Calculated properties

PET-OMAD-S+D3(BJ) (machine-learned potential) gives AgHg2GaTe4 in I-42m, no. 121 ((001)-plane biaxial strain: -1.2%) a strain energy of 1.101 meV atom⁻¹ and an average in-plane normal stress (+ tensile, − compressive) of -0.472 GPa.
PET-OMAD-S (machine-learned potential) predicts that ordered Sc0.5Al0.5N in R3m, no. 160 ((0001)-plane biaxial strain: +2%) has a strain energy of 9.441 meV atom⁻¹ and an average in-plane normal stress (+ tensile, − compressive) of 5.886 GPa.
LDA predicts that AgHS in Aem2, no. 39 ((100)-plane biaxial strain: -1.5%) (remark: doubtful: it relaxed to a cell whose proportions differ from the given one's by over 8%) has a strain energy of 0.382 meV atom⁻¹ and an average in-plane normal stress (+ tensile, − compressive) of -0.265 GPa.
r2SCAN+D4+SOC gives RbMgH2F in P4/mmm, no. 123 ([110] axis strained by +2.25%, remaining dimensions unchanged) a strain energy of 1.966 meV atom⁻¹ and a uniaxial normal stress (compression negative) of 2.017 GPa.
MACE-MPA-0+D3(BJ) (machine-learned potential) gives LiSr2AgO4 in P4/mmm, no. 123 (-1.5% uniaxial deformation along [001]) a strain energy of 1.520 meV atom⁻¹ and a uniaxial normal stress (compression negative) of -2.312 GPa.
r2SCAN gives LiAlI4 in I-4, no. 82 ((100)-plane biaxial strain: -1%) a strain energy of 0.367 meV atom⁻¹ and an average in-plane normal stress (+ tensile, − compressive) of -0.145 GPa.
HSE06 gives FeGe2 in I4/mcm (+2.4% biaxial strain in the (110) plane) (remark: doubtful) a strain energy of 9.284 meV atom⁻¹ and an average in-plane normal stress (+ tensile, − compressive) of 3.735 GPa.
SCAN+rVV10 predicts that HgBe3S2Se2 in Pmm2 (+1.6% biaxial strain in the (001) plane, other dimensions held) has a strain energy of 4.881 meV atom⁻¹ and an average in-plane normal stress (+ tensile, − compressive) of 2.675 GPa.
rigid-ion Morse (force field) predicts that MgAl2TiO6 in R3, no. 146 (-3.6% uniaxial deformation along [0001]) has a strain energy of 12.81 meV atom⁻¹ and a uniaxial normal stress (compression negative) of -12.07 GPa.
PET-OMAD-S (machine-learned potential) predicts that MgPt5 in Cmmm, no. 65 (+0.75% uniaxial deformation along [100]) has a strain energy of 0.427 meV atom⁻¹ and a uniaxial normal stress (compression negative) of 1.223 GPa.
r2SCAN gives SnSi6C in P-42m, no. 111 ((001)-plane biaxial strain: -2.4%) a strain energy of 13.29 meV atom⁻¹ and an average in-plane normal stress (+ tensile, − compressive) of -4.880 GPa.
optPBE-vdW predicts that antiperovskite Ca3SnO (+2.25% equibiaxial strain in (110), other strain components zero) has a strain energy of 9.200 meV atom⁻¹ and an average in-plane normal stress (+ tensile, − compressive) of 2.901 GPa.
PET-OMat-S (machine-learned potential) predicts that Cr3WSb8 in P422, no. 89 ((110)-plane biaxial strain: -3.6%) has a strain energy of 42.27 meV atom⁻¹ and an average in-plane normal stress (+ tensile, − compressive) of -9.009 GPa.
LDA gives AuS in C2/m, no. 12 ((100)-plane biaxial strain: -1.5%) (remark: doubtful: it relaxed to a cell whose proportions differ from the given one's by over 8%) a strain energy of 1.946 meV atom⁻¹ and an average in-plane normal stress (+ tensile, − compressive) of -1.149 GPa.
PBEsol predicts that Si in Ia-3, no. 206 ((111)-plane biaxial strain: +0.5%) has a strain energy of 0.515 meV atom⁻¹ and an average in-plane normal stress (+ tensile, − compressive) of 0.924 GPa.
HISS gives CdHg5S4Te2 in P3m1, no. 156 (+3% uniaxial deformation along [11-20]) a strain energy of 3.572 meV atom⁻¹ and a uniaxial normal stress (compression negative) of 1.450 GPa.
mBEEF gives Al3BP3As in Pmm2, no. 25 ((001)-plane biaxial strain: -1.5%) a strain energy of 4.606 meV atom⁻¹ and an average in-plane normal stress (+ tensile, − compressive) of -2.657 GPa.
PET-OMat-S (machine-learned potential) predicts that RuCoNiAl3 in P4mm, no. 99 ((001)-plane biaxial strain: +2%) has a strain energy of 8.823 meV atom⁻¹ and an average in-plane normal stress (+ tensile, − compressive) of 5.636 GPa.
MACE-MPA-0 (machine-learned potential) gives Be2Mg2Se3Te in R3m, no. 160 (+1% uniaxial deformation along [1-100]) a strain energy of 0.403 meV atom⁻¹ and a uniaxial normal stress (compression negative) of 0.550 GPa.
LDA gives Mg5Se2Te3 in I-4m2 (-1.6% uniaxial strain along [001]) a strain energy of 0.475 meV atom⁻¹ and a uniaxial normal stress (compression negative) of -0.294 GPa.
PBEsol gives wurtzite MgTe (+4.5% [11-20]/[0001] shear strain) a strain energy of 2.072 meV atom⁻¹ and a shear component of the stress tensor of 0.442 GPa.
PBEsol gives Pb2MgSnSe4 in P2/m (+2.25% uniaxial strain along [010], other dimensions held) a strain energy of 3.619 meV atom⁻¹ and a uniaxial normal stress (compression negative) of 1.946 GPa.
r2SCAN+D3(BJ)-ATM predicts that cinnabar-type HgSe ((11-20)-plane biaxial strain: -1.5%) has a strain energy of 1.900 meV atom⁻¹ and an average in-plane normal stress (+ tensile, − compressive) of -0.786 GPa.
SevenNet-0 (machine-learned potential) predicts that NbGaF6 in P312 (+1.6% biaxial strain in the (0001) plane, other dimensions held) (remark: doubtful: it relaxed to a cell whose proportions differ from the given one's by over 8%) has a strain energy of 0.406 meV atom⁻¹ and an average in-plane normal stress (+ tensile, − compressive) of 0.217 GPa.
LDA predicts that In2AlGaAs2Sb2 in Pm, no. 6 ((001)-plane biaxial strain: -3%) has a strain energy of 16.76 meV atom⁻¹ and an average in-plane normal stress (+ tensile, − compressive) of -3.297 GPa.
HSE06 predicts that La2CrMoO8 in C2 (+2% uniaxial strain along [001]) (remark: doubtful) has a strain energy of 1.151 meV atom⁻¹ and a uniaxial normal stress (compression negative) of 1.509 GPa.
r2SCAN predicts that Cd2SeTe in P-4m2 (-0.75% uniaxial strain along [001]) has a strain energy of 0.154 meV atom⁻¹ and a uniaxial normal stress (compression negative) of -0.171 GPa.
r2SCAN predicts that Cs2CoS2F in P-3m1 (+2.25% uniaxial strain along [0001], other dimensions held) has a strain energy of 3.586 meV atom⁻¹ and a uniaxial normal stress (compression negative) of 2.277 GPa.
MACE-MPA-0 (machine-learned potential) predicts that AgCuMgSnTe4 in I-4, no. 82 (+1% uniaxial deformation along [001]) has a strain energy of 0.218 meV atom⁻¹ and a uniaxial normal stress (compression negative) of 0.219 GPa.
SCAN predicts that BeTe in F-43m, no. 216 (-1% uniaxial deformation along [001]) has a strain energy of 0.609 meV atom⁻¹ and a uniaxial normal stress (compression negative) of -0.805 GPa.
MS0 predicts that RbScO2 in P63/mmc, no. 194 (-1% uniaxial deformation along [1-100]) has a strain energy of 1.139 meV atom⁻¹ and a uniaxial normal stress (compression negative) of -2.045 GPa.
r2SCAN+D3(BJ) predicts that InAlPAs in Pmm2 (-1.5% uniaxial strain along [001]) has a strain energy of 1.103 meV atom⁻¹ and a uniaxial normal stress (compression negative) of -0.967 GPa.